Relaxed structures from a DFT study of COH adsorbed on Al-terminated D023-ZrAl3(110)

They can include metastable forms and reference structures, such as a clean host or a free molecule. Learned potentials proposed many of the starting structures, and made any amorphous part.

A slab (Al66CHOZr18), relaxed in rev-vdW-DF2 with the first 48 atoms held:
87
Lattice="12.1265 0 0 -0.2084 12.1247 0 0 0 25" pbc="T T F"
Al 6.063 0 6
Al 0.993 1.01 6
Al 8.05 2.021 6
Al 2.979 3.031 6
Al 10.036 4.042 6
Al 4.966 5.052 6
Al -0.104 6.062 6
Al 6.952 7.073 6
Al 1.882 8.083 6
Al 8.938 9.094 6
Al 3.869 10.104 6
Al 10.925 11.114 6
Al 3.529 0.505 7.417
Zr 10.662 1.439 7.417
Zr 5.437 2.602 7.417
Al 0.444 3.537 7.417
Al 7.502 4.546 7.417
Zr 2.508 5.481 7.417
Zr 9.41 6.644 7.417
Al 4.416 7.579 7.417
Al 11.474 8.588 7.417
Zr 6.481 9.523 7.417
Zr 1.256 10.685 7.417
Al 8.389 11.62 7.417
Al 6.063 0 8.834
Al 0.993 1.01 8.834
Al 8.05 2.021 8.834
Al 2.979 3.031 8.834
Al 10.036 4.042 8.834
Al 4.966 5.052 8.834
Al -0.104 6.062 8.834
Al 6.952 7.073 8.834
Al 1.882 8.083 8.834
Al 8.938 9.094 8.834
Al 3.869 10.104 8.834
Al 10.925 11.114 8.834
Zr 3.451 0.581 10.25
Al 10.584 1.516 10.25
Al 5.515 2.525 10.25
Zr 0.522 3.46 10.25
Zr 7.423 4.623 10.25
Al 2.43 5.558 10.25
Al 9.488 6.567 10.25
Zr 4.495 7.502 10.25
Zr 11.396 8.665 10.25
Al 6.403 9.599 10.25
Al 1.334 10.608 10.25
Zr 8.467 11.543 10.25
Al 6.064 0.005 11.586
Al 8.045 2.02 11.585
Al 10.034 4.03 11.584
Al -0.103 6.064 11.635
Al 1.877 8.082 11.634
Al 3.879 10.106 11.586
Al 1.006 1.029 11.718
Al 2.953 3.04 11.724
Al 4.959 5.081 11.728
Al 6.937 7.058 11.718
Al 8.961 9.103 11.71
Al 10.916 11.091 11.709
Zr 10.639 1.412 13.038
Zr 9.422 6.624 13.031
Zr 6.506 9.544 13.04
Zr 1.275 10.68 13.032
Zr 5.417 2.619 13.071
Zr 2.472 5.513 13.192
Al 3.477 0.535 13.346
Al 7.479 4.594 13.325
Al 11.446 8.616 13.328
Al 0.462 3.443 13.375
Al 4.52 7.552 13.401
Al 8.468 11.541 13.442
Al 6.08 0.017 14.242
Al 8.033 2.002 14.242
Al 9.995 3.967 14.241
Al 3.942 10.147 14.242
Al 11.822 5.957 14.382
Al 1.975 8.296 14.386
Al 0.992 0.993 14.531
Al 2.943 2.923 14.531
Al 5.112 5.074 14.521
Al 6.986 7.074 14.532
Al 8.992 9.079 14.538
Al 10.94 11.063 14.538
C 1.402 6.576 15.079
O 2.259 5.62 15.687
H 3.101 6.053 15.977

A slab (Al66CHOZr18), relaxed in rev-vdW-DF2 with the first 48 atoms held:
87
Lattice="12.1265 0 0 -0.2084 12.1247 0 0 0 25" pbc="T T F"
Al 6.063 0 6
Al 0.993 1.01 6
Al 8.05 2.021 6
Al 2.979 3.031 6
Al 10.036 4.042 6
Al 4.966 5.052 6
Al -0.104 6.062 6
Al 6.952 7.073 6
Al 1.882 8.083 6
Al 8.938 9.094 6
Al 3.869 10.104 6
Al 10.925 11.114 6
Al 3.529 0.505 7.417
Zr 10.662 1.439 7.417
Zr 5.437 2.602 7.417
Al 0.444 3.537 7.417
Al 7.502 4.546 7.417
Zr 2.508 5.481 7.417
Zr 9.41 6.644 7.417
Al 4.416 7.579 7.417
Al 11.474 8.588 7.417
Zr 6.481 9.523 7.417
Zr 1.256 10.685 7.417
Al 8.389 11.62 7.417
Al 6.063 0 8.834
Al 0.993 1.01 8.834
Al 8.05 2.021 8.834
Al 2.979 3.031 8.834
Al 10.036 4.042 8.834
Al 4.966 5.052 8.834
Al -0.104 6.062 8.834
Al 6.952 7.073 8.834
Al 1.882 8.083 8.834
Al 8.938 9.094 8.834
Al 3.869 10.104 8.834
Al 10.925 11.114 8.834
Zr 3.451 0.581 10.25
Al 10.584 1.516 10.25
Al 5.515 2.525 10.25
Zr 0.522 3.46 10.25
Zr 7.423 4.623 10.25
Al 2.43 5.558 10.25
Al 9.488 6.567 10.25
Zr 4.495 7.502 10.25
Zr 11.396 8.665 10.25
Al 6.403 9.599 10.25
Al 1.334 10.608 10.25
Zr 8.467 11.543 10.25
Al 8.046 2.022 11.58
Al 10.023 4.06 11.592
Al 11.997 6.074 11.601
Al 1.884 8.08 11.58
Al 3.888 10.092 11.593
Al 5.867 12.1 11.602
Al 1.01 1.027 11.709
Al 2.962 3.013 11.711
Al 4.955 5.04 11.728
Al 8.957 9.112 11.675
Al 10.931 11.119 11.723
Al 6.908 7.027 11.753
Zr 10.654 1.507 13.028
Zr 5.438 2.534 13.028
Zr 2.441 5.479 13.027
Zr 1.326 10.678 13.027
Zr 9.295 6.767 13.24
Zr 6.596 9.416 13.22
Al 7.416 4.532 13.294
Al 4.406 7.489 13.296
Al 11.491 8.67 13.345
Al 8.477 11.627 13.348
Al 3.498 0.533 13.413
Al 0.474 3.505 13.416
Al 8.046 2.024 14.252
Al 10.003 4.087 14.254
Al 11.981 6.087 14.263
Al 1.889 8.077 14.254
Al 3.914 10.069 14.254
Al 5.883 12.083 14.262
Al 1.03 1.046 14.52
Al 2.942 2.992 14.521
Al 11.07 11.258 14.502
Al 4.828 4.913 14.552
Al 6.604 6.715 14.631
Al 9.266 9.409 14.584
C 7.912 8.057 14.814
O 8.492 8.632 16.194
H 7.772 9.155 16.601

A slab (Al66CHOZr18), relaxed in rev-vdW-DF2 with the first 48 atoms held:
87
Lattice="12.1265 0 0 -0.2084 12.1247 0 0 0 25" pbc="T T F"
Al 6.063 0 6
Al 0.993 1.01 6
Al 8.05 2.021 6
Al 2.979 3.031 6
Al 10.036 4.042 6
Al 4.966 5.052 6
Al -0.104 6.062 6
Al 6.952 7.073 6
Al 1.882 8.083 6
Al 8.938 9.094 6
Al 3.869 10.104 6
Al 10.925 11.114 6
Al 3.529 0.505 7.417
Zr 10.662 1.439 7.417
Zr 5.437 2.602 7.417
Al 0.444 3.537 7.417
Al 7.502 4.546 7.417
Zr 2.508 5.481 7.417
Zr 9.41 6.644 7.417
Al 4.416 7.579 7.417
Al 11.474 8.588 7.417
Zr 6.481 9.523 7.417
Zr 1.256 10.685 7.417
Al 8.389 11.62 7.417
Al 6.063 0 8.834
Al 0.993 1.01 8.834
Al 8.05 2.021 8.834
Al 2.979 3.031 8.834
Al 10.036 4.042 8.834
Al 4.966 5.052 8.834
Al -0.104 6.062 8.834
Al 6.952 7.073 8.834
Al 1.882 8.083 8.834
Al 8.938 9.094 8.834
Al 3.869 10.104 8.834
Al 10.925 11.114 8.834
Zr 3.451 0.581 10.25
Al 10.584 1.516 10.25
Al 5.515 2.525 10.25
Zr 0.522 3.46 10.25
Zr 7.423 4.623 10.25
Al 2.43 5.558 10.25
Al 9.488 6.567 10.25
Zr 4.495 7.502 10.25
Zr 11.396 8.665 10.25
Al 6.403 9.599 10.25
Al 1.334 10.608 10.25
Zr 8.467 11.543 10.25
Al 8.051 2.026 11.634
Al 10.034 4.04 11.635
Al -0.093 6.065 11.584
Al 1.883 8.088 11.585
Al 3.864 10.103 11.586
Al 5.853 12.114 11.586
Al 0.984 1.037 11.724
Al 2.961 3.018 11.718
Al 4.989 5.061 11.709
Al 6.944 7.05 11.71
Al 8.953 9.109 11.718
Al 10.895 11.12 11.728
Zr 5.443 2.583 13.032
Zr 2.535 5.504 13.038
Zr 9.429 6.631 13.031
Zr 6.46 9.497 13.04
Zr 1.238 10.705 13.071
Zr 10.629 1.475 13.192
Al 3.497 0.556 13.346
Al 7.472 4.574 13.328
Al 11.426 8.609 13.325
Al 0.538 3.52 13.375
Al 4.497 7.501 13.442
Al 8.418 11.517 13.401
Al -0.03 6.105 14.241
Al 1.9 8.1 14.242
Al 3.852 10.087 14.242
Al 5.813 12.051 14.242
Al 7.838 1.924 14.386
Al 10.137 4.243 14.382
Al 1.101 1.048 14.531
Al 2.997 3.032 14.531
Al 5.017 5.038 14.538
Al 6.968 7.02 14.538
Al 8.938 9.06 14.532
Al 10.905 10.968 14.521
C 9.548 2.527 15.079
O 10.519 1.686 15.686
H 10.101 0.836 15.976

A slab (Al66CHOZr18), relaxed in rev-vdW-DF2 with the first 48 atoms held:
87
Lattice="12.1265 0 0 -0.2084 12.1247 0 0 0 25" pbc="T T F"
Al 6.063 0 6
Al 0.993 1.01 6
Al 8.05 2.021 6
Al 2.979 3.031 6
Al 10.036 4.042 6
Al 4.966 5.052 6
Al -0.104 6.062 6
Al 6.952 7.073 6
Al 1.882 8.083 6
Al 8.938 9.094 6
Al 3.869 10.104 6
Al 10.925 11.114 6
Al 3.529 0.505 7.417
Zr 10.662 1.439 7.417
Zr 5.437 2.602 7.417
Al 0.444 3.537 7.417
Al 7.502 4.546 7.417
Zr 2.508 5.481 7.417
Zr 9.41 6.644 7.417
Al 4.416 7.579 7.417
Al 11.474 8.588 7.417
Zr 6.481 9.523 7.417
Zr 1.256 10.685 7.417
Al 8.389 11.62 7.417
Al 6.063 0 8.834
Al 0.993 1.01 8.834
Al 8.05 2.021 8.834
Al 2.979 3.031 8.834
Al 10.036 4.042 8.834
Al 4.966 5.052 8.834
Al -0.104 6.062 8.834
Al 6.952 7.073 8.834
Al 1.882 8.083 8.834
Al 8.938 9.094 8.834
Al 3.869 10.104 8.834
Al 10.925 11.114 8.834
Zr 3.451 0.581 10.25
Al 10.584 1.516 10.25
Al 5.515 2.525 10.25
Zr 0.522 3.46 10.25
Zr 7.423 4.623 10.25
Al 2.43 5.558 10.25
Al 9.488 6.567 10.25
Zr 4.495 7.502 10.25
Zr 11.396 8.665 10.25
Al 6.403 9.599 10.25
Al 1.334 10.608 10.25
Zr 8.467 11.543 10.25
Al 6.069 0.01 11.584
Al 8.039 2.025 11.588
Al 10.042 4.025 11.58
Al -0.094 6.076 11.598
Al 1.886 8.096 11.578
Al 3.868 10.115 11.58
Al 0.99 1.013 11.714
Al 2.95 3.017 11.738
Al 4.986 5.069 11.705
Al 6.954 7.054 11.727
Al 8.95 9.089 11.725
Al 10.901 11.086 11.721
Zr 10.603 1.405 13.049
Zr 6.464 9.542 13.045
Zr 1.256 10.675 13.041
Zr 5.395 2.621 13.088
Zr 2.498 5.521 13.084
Zr 9.475 6.589 13.076
Al 0.353 3.422 13.206
Al 7.444 4.594 13.348
Al 3.41 0.578 13.4
Al 4.518 7.519 13.444
Al 11.421 8.654 13.433
Al 8.431 11.535 13.425
Al 6.02 0.005 14.24
Al 7.992 1.99 14.238
Al 9.923 3.985 14.247
Al 1.901 8.134 14.227
Al 3.863 10.113 14.231
Al -0.054 6.11 14.394
Al 0.944 0.987 14.542
Al 5.055 5.057 14.538
Al 6.993 7.065 14.536
Al 8.941 9.074 14.549
Al 10.902 11.09 14.549
C 1.387 4.442 14.633
Al 2.908 3.059 14.668
O 0.68 4.953 15.857
H 0.078 4.25 16.203

A slab (Al66CHOZr18), relaxed in rev-vdW-DF2 with the first 48 atoms held:
87
Lattice="12.1265 0 0 -0.2084 12.1247 0 0 0 25" pbc="T T F"
Al 6.063 0 6
Al 0.993 1.01 6
Al 8.05 2.021 6
Al 2.979 3.031 6
Al 10.036 4.042 6
Al 4.966 5.052 6
Al -0.104 6.062 6
Al 6.952 7.073 6
Al 1.882 8.083 6
Al 8.938 9.094 6
Al 3.869 10.104 6
Al 10.925 11.114 6
Al 3.529 0.505 7.417
Zr 10.662 1.439 7.417
Zr 5.437 2.602 7.417
Al 0.444 3.537 7.417
Al 7.502 4.546 7.417
Zr 2.508 5.481 7.417
Zr 9.41 6.644 7.417
Al 4.416 7.579 7.417
Al 11.474 8.588 7.417
Zr 6.481 9.523 7.417
Zr 1.256 10.685 7.417
Al 8.389 11.62 7.417
Al 6.063 0 8.834
Al 0.993 1.01 8.834
Al 8.05 2.021 8.834
Al 2.979 3.031 8.834
Al 10.036 4.042 8.834
Al 4.966 5.052 8.834
Al -0.104 6.062 8.834
Al 6.952 7.073 8.834
Al 1.882 8.083 8.834
Al 8.938 9.094 8.834
Al 3.869 10.104 8.834
Al 10.925 11.114 8.834
Zr 3.451 0.581 10.25
Al 10.584 1.516 10.25
Al 5.515 2.525 10.25
Zr 0.522 3.46 10.25
Zr 7.423 4.623 10.25
Al 2.43 5.558 10.25
Al 9.488 6.567 10.25
Zr 4.495 7.502 10.25
Zr 11.396 8.665 10.25
Al 6.403 9.599 10.25
Al 1.334 10.608 10.25
Zr 8.467 11.543 10.25
Al 8.053 2.027 11.581
Al 10.038 4.05 11.584
Al 12.014 6.06 11.584
Al 1.876 8.08 11.581
Al 3.872 10.116 11.64
Al 5.843 12.121 11.64
Al 1.011 1.022 11.719
Al 2.969 3.013 11.719
Al 4.979 5.069 11.721
Al 6.938 7.057 11.717
Al 8.954 9.108 11.717
Al 10.908 11.102 11.721
Zr 10.671 1.461 13.042
Zr 2.487 5.472 13.042
Zr 5.449 2.596 13.05
Zr 9.406 6.647 13.056
Zr 6.433 9.57 13.13
Zr 1.262 10.674 13.05
Al 3.472 0.561 13.332
Al 4.453 7.482 13.343
Al 8.486 11.585 13.343
Al 0.507 3.475 13.418
Al 7.433 4.618 13.413
Al 11.401 8.655 13.413
Al 8.086 2.041 14.233
Al 10.036 4.053 14.238
Al 12.011 6.062 14.238
Al 1.863 8.046 14.233
Al 6.071 0.137 14.352
Al 3.731 10.094 14.353
Al 1.022 1.02 14.549
Al 2.97 3.002 14.549
Al 4.97 5.057 14.536
Al 6.913 7.06 14.54
Al 8.951 9.133 14.54
Al 10.92 11.11 14.536
C 5.601 10.387 15.077
O 5.991 10.003 16.371
H 5.48 10.505 17.034
